Calculated properties

According to GGA-PBE, V$_{2}$SiO$_{4}$ [Fd$\bar{3}$m, #227] has a net magnetization of 0.9 μB per atom.
According to r2SCAN meta-GGA, TiNa$_{2}$O$_{2}$S [C2/c, #15] has a net magnetization of 0.0 μB per atom.
According to r²SCAN+U, Ni$_{2}$Sr$_{3}$O$_{6}$ [R$\bar{3}$c, #167] (remark: the magnetic order is undecided) has a net magnetization of 0.0 μB per atom.
At the r²SCAN+rVV10 level, Cs2KCoF6 [Fm-3m] shows a net magnetization of 0.0 μB per atom.
At the r2SCAN meta-GGA level, Mn3CoGe [P213] shows a net magnetization of 0.0 μB per atom.
At the r²SCAN+rVV10 level, Mg3MnO4 [Pmmn] shows a net magnetization of 0.0 μB per atom.
According to r2SCAN meta-GGA, TiNiN$_{2}$ [R$\bar{3}$m, #166] has a net magnetization of 0.0 μB per atom.
According to r2SCAN meta-GGA, KBaAs [P63/mmc] has a net magnetization of 0.0 μB per atom.
At the r²SCAN+rVV10 level, MoTaS [P4/nmm, #129] shows a net magnetization of 0.0 μB per atom.
According to r2SCAN meta-GGA, La$_{2}$BaSb$_{4}$ [R$\bar{3}$m, #166] has a net magnetization of 0.0 μB per atom.
At the r²SCANh level, CdBaSe$_{2}$ [I4/mcm, #140] shows a net magnetization of 0.0 μB per atom.
At the r2SCAN meta-GGA level, Zr$_{5}$O$_{8}$Se$_{2}$ [I$\bar{4}$m2, #119] shows a net magnetization of 0.0 μB per atom.
At the r2SCAN meta-GGA level, Ta$_{2}$SrBa$_{3}$O$_{9}$ [P6$_{3}$/mmc, #194] shows a net magnetization of 0.0 μB per atom.
At the r2SCAN meta-GGA level, Re$_{2}$AcNaO$_{6}$ [Cmcm, #63] shows a net magnetization of 0.0 μB per atom.
At the GGA-PBE level, AlW$_{4}$Ta$_{3}$ [Imm2, #44] shows a net magnetization of 0.0 μB per atom.
At the DFT-LDA level, PbInTi$_{6}$N [P4mm, #99] shows a net magnetization of 0.0 μB per atom.
According to r²SCAN+rVV10, Sr2CuO2I [R-3m] has a net magnetization of 0.0 μB per atom.
At the r²SCAN+rVV10 level, Ba(ClO4)2 [Fddd] shows a net magnetization of 0.0 μB per atom.
At the r2SCAN meta-GGA level, Ac2Cu2O5 [P4/mbm] shows a net magnetization of 0.0 μB per atom.
At the r2SCAN meta-GGA level, RbBaAlF6 [F-43m] shows a net magnetization of 0.0 μB per atom.
According to r2SCAN meta-GGA, In$_{2}$Sr$_{3}$As$_{4}$ [Pnnm, #58] has a net magnetization of 0.0 μB per atom.
At the r2SCAN meta-GGA level, EuCaS$_{2}$ [P4/mmm, #123] shows a net magnetization of 1.8 μB per atom.
At the r²SCAN+rVV10 level, HgPbF$_{3}$ [I4/mmm, #139] shows a net magnetization of 0.0 μB per atom.
According to r2SCAN meta-GGA, G-phase Ni$_{16}$Mg$_{6}$Si$_{7}$ has a net magnetization of 0.0 μB per atom.